{"compound": "Mg4V2O9", "space_group": "P-3c1", "method": "r2SCAN+U", "D_calc [g/cm³]": 3.83, "ΔE vs. competing phases [meV/atom]": 66}
{"compound": "Na3VOS3", "space_group": "Pnma", "method": "r2SCAN+rVV10", "D_calc [g/cm³]": 2.34, "ΔE vs. competing phases [meV/atom]": -24, "E_coh [eV per atom]": 4.12}
{"compound": "copper zinc vanadium oxide Cu3ZnV4O14", "space_group": "P1", "method": "r2SCAN+U", "D_calc [g/cm³]": 3.87, "ΔE vs. competing phases [meV/atom]": 1}
{"compound": "iron cobalt germanide FeCo3Ge", "space_group": "Cmcm", "method": "r²SCAN", "D_calc [g/cm³]": 8.85, "ΔE vs. competing phases [meV/atom]": 37, "E_coh [eV per atom]": 4.67, "total density of states (TDOS) at EF [per eV per atom]": 0.52}
{"compound": "Rb5O2F", "space_group": "Cmcm", "method": "r²SCAN", "D_calc [g/cm³]": 3.11, "ΔE vs. competing phases [meV/atom]": 56, "E_coh [eV per atom]": 2.74}
{"compound": "FeCuSb", "space_group": "P4/nmm", "method": "r²SCAN", "D_calc [g/cm³]": 8.37, "ΔE vs. competing phases [meV/atom]": 47, "E_coh [eV per atom]": 3.65, "total density of states (TDOS) at EF [per eV per atom]": 0.38}
{"compound": "DyO(NO3)", "space_group": "Aem2", "method": "r2SCANh", "D_calc [g/cm³]": 5.30, "ΔE vs. competing phases [meV/atom]": 12}
{"compound": "Y2ZrO5", "space_group": "C2/c", "method": "r²SCAN", "D_calc [g/cm³]": 5.30, "ΔE vs. competing phases [meV/atom]": 85, "E_coh [eV per atom]": 7.28}
{"compound": "Y2Hf3N4", "space_group": "P-3m1", "method": "r²SCAN", "D_calc [g/cm³]": 10.06, "ΔE vs. competing phases [meV/atom]": 10, "E_coh [eV per atom]": 6.93, "total density of states (TDOS) at EF [per eV per atom]": 0.28}
{"compound": "barium zinc oxide Ba4ZnO", "space_group": "Cmcm", "method": "r²SCAN", "D_calc [g/cm³]": 3.87, "ΔE vs. competing phases [meV/atom]": 48, "E_coh [eV per atom]": 3.03, "total density of states (TDOS) at EF [per eV per atom]": 0.53}
{"compound": "2H-TaTe2", "space_group": "P63/mmc", "observed": "TaTe2 (C2/m): density = 9.4 g/cm³", "method": "rev-vdW-DF2", "D_calc [g/cm³]": 8.93, "ΔE vs. competing phases [meV/atom]": 45, "total density of states (TDOS) at EF [per eV per atom]": 1.08}
{"compound": "calcium gold oxide CaAu2O4", "space_group": "I41/a", "method": "r2SCAN+U", "D_calc [g/cm³]": 9.09, "ΔE vs. competing phases [meV/atom]": -215}
{"compound": "zirconium copper silicide ZrCu4Si2", "space_group": "P42/mnm", "method": "revTPSS", "D_calc [g/cm³]": 7.21, "total density of states (TDOS) at EF [per eV per atom]": 0.35}
{"compound": "PaCl4F", "space_group": "I4/m", "method": "r2SCAN+rVV10", "D_calc [g/cm³]": 3.91, "ΔE vs. competing phases [meV/atom]": 23, "E_coh [eV per atom]": 4.68}
{"compound": "Ag2GaBS4", "space_group": "I-4", "method": "r2SCAN+rVV10", "D_calc [g/cm³]": 4.76, "ΔE vs. competing phases [meV/atom]": 10, "E_coh [eV per atom]": 3.98}
{"compound": "Zn2TeS", "space_group": "Cm", "method": "r²SCAN", "D_calc [g/cm³]": 5.08, "ΔE vs. competing phases [meV/atom]": 50, "E_coh [eV per atom]": 2.77}
{"compound": "silver aluminum chloride AgAlCl4", "space_group": "I-4", "method": "r2SCAN+rVV10", "D_calc [g/cm³]": 2.88, "ΔE vs. competing phases [meV/atom]": 14, "E_coh [eV per atom]": 3.48}
{"compound": "DyBrF2", "space_group": "R-3m", "method": "HSE06+D3", "D_calc [g/cm³]": 6.88, "ΔE vs. competing phases [meV/atom]": 8}
{"compound": "Cu2Al2Se3S", "space_group": "C2", "method": "r2SCAN+rVV10", "D_calc [g/cm³]": 4.55, "ΔE vs. competing phases [meV/atom]": 4, "E_coh [eV per atom]": 4.16}
{"compound": "iron zirconium chloride FeZrCl6", "space_group": "P-31c", "method": "r2SCAN+U+rVV10", "D_calc [g/cm³]": 2.98, "ΔE vs. competing phases [meV/atom]": -5}
{"compound": "iron aluminum germanide Fe3Al2Ge", "space_group": "P63/mmc", "method": "r²SCAN", "D_calc [g/cm³]": 6.22, "ΔE vs. competing phases [meV/atom]": 52, "E_coh [eV per atom]": 4.32, "total density of states (TDOS) at EF [per eV per atom]": 0.33}
{"compound": "orthorhombic CaGeO3 perovskite", "observed": "density = 5.17 g/cm³ (perovskite)", "method": "r2SCAN+rVV10", "D_calc [g/cm³]": 5.19, "ΔE vs. competing phases [meV/atom]": 45, "E_coh [eV per atom]": 5.52}
{"compound": "Nb-Cr-Al compound Nb2Cr3Al", "space_group": "R-3m", "method": "r²SCAN", "D_calc [g/cm³]": 7.23, "ΔE vs. competing phases [meV/atom]": 142, "E_coh [eV per atom]": 4.52, "total density of states (TDOS) at EF [per eV per atom]": 0.54}
{"compound": "GdBN2", "space_group": "R-3c", "observed": "density = 7.06 g/cm³ (rhombohedral, X-ray density, X-ray diffraction)", "method": "r²SCAN", "D_calc [g/cm³]": 7.09, "ΔE vs. competing phases [meV/atom]": -9, "E_coh [eV per atom]": 6.54}
{"compound": "Pb7TeBr12", "space_group": "R-3", "method": "r2SCAN+rVV10", "D_calc [g/cm³]": 5.54, "ΔE vs. competing phases [meV/atom]": 63, "E_coh [eV per atom]": 3.04}
{"compound": "magnesium vanadium iodide Mg2VI6", "space_group": "C2/m", "method": "r2SCAN+U+rVV10", "D_calc [g/cm³]": 4.70, "ΔE vs. competing phases [meV/atom]": 0}
{"compound": "lead bismuth selenide Pb2Bi2Se5", "space_group": "P-3m1", "method": "rev-vdW-DF2", "D_calc [g/cm³]": 7.77, "ΔE vs. competing phases [meV/atom]": 2}
{"compound": "magnesium iron germanide MgFeGe", "space_group": "P4/nmm", "method": "r2SCAN+rVV10", "D_calc [g/cm³]": 5.35, "ΔE vs. competing phases [meV/atom]": 45, "E_coh [eV per atom]": 3.78, "total density of states (TDOS) at EF [per eV per atom]": 0.41}
{"compound": "Ba-Au compound Ba3Au8", "space_group": "Immm", "method": "r²SCAN", "D_calc [g/cm³]": 11.21, "ΔE vs. competing phases [meV/atom]": 24, "E_coh [eV per atom]": 3.72, "total density of states (TDOS) at EF [per eV per atom]": 0.27}
{"compound": "Ti-Ta-Mo compound TiTa6Mo5", "space_group": "P4/mmm", "method": "r2SCAN+rVV10", "D_calc [g/cm³]": 13.46, "ΔE vs. competing phases [meV/atom]": 30, "E_coh [eV per atom]": 7.22, "total density of states (TDOS) at EF [per eV per atom]": 1.03}
{"compound": "iron aluminum titanium oxide FeAlTiO5", "space_group": "Cmc21", "method": "r2SCAN+U", "D_calc [g/cm³]": 4.04, "ΔE vs. competing phases [meV/atom]": 35}
{"compound": "yttrium aluminum selenide Y3AlSe6", "space_group": "Cmc21", "method": "r²SCAN", "D_calc [g/cm³]": 4.88, "ΔE vs. competing phases [meV/atom]": 12, "E_coh [eV per atom]": 5.00}